Simulation summary

[r2SCAN meta-GGA] Th₂ZrN₄ (Pbam), neutral nitrogen vacancy defect (VN): vacancy-induced change in total magnetic moment = 0.00 μ_B
[r2SCAN meta-GGA] Nb₂PSe₂(0001) surface (R3̄m): specific surface energy = 0.04 J m-2
[r2SCAN meta-GGA] Mg₃₈HgS₃₉(100) surface (P4): specific surface energy = 0.58 J m-2
[r2SCAN meta-GGA] Li₃Ag₄CuCd₄In₈S₂₀ (I4̄): K0 = 52 GPa